[GGA-PBEsol] cubic lutetium zirconium sulfide Lu2Zr2S7 [Fd-3m]: bulk modulus = 84 GPa
[GGA-PBEsol] SrNi2In2 [I4/mmm]: bulk modulus = 78 GPa
[HSE] PdCu2Al [F-43m]: bulk modulus = 145 GPa
[LDA] monoclinic NaAsS2 [Cc]: bulk modulus = 25 GPa
[SevenNet-l3i5 (machine-learned potential)] TiV2N [P4/nmm]: bulk modulus = 185 GPa
[EAM (force field)] hexagonal intermetallic WNi2 [P6/mmm]: bulk modulus = 174 GPa
[GGA-PBEsol] orthorhombic intermetallic La2Ag5PtAl4 [Cmmm]: bulk modulus = 98 GPa
[GGA-PBEsol] tetragonal GeSi4C5 [I-4]: bulk modulus = 214 GPa
[PET-OMat-S (machine-learned potential)] trigonal magnesium cadmium mercury sulfide MgCdHgS3 [P3m1]: bulk modulus = 53 GPa
[SevenNet-0 (machine-learned potential)] rhombohedral copper aluminum tin oxide CuAlSn2O6 [R3]: bulk modulus = 145 GPa
[PET-OMAD-S (machine-learned potential)] cubic intermetallic Ba2CuIn [Fm-3m]: bulk modulus = 24 GPa
[GGA-PBEsol] tetragonal TlHI2 [I4/mcm]: bulk modulus = 16 GPa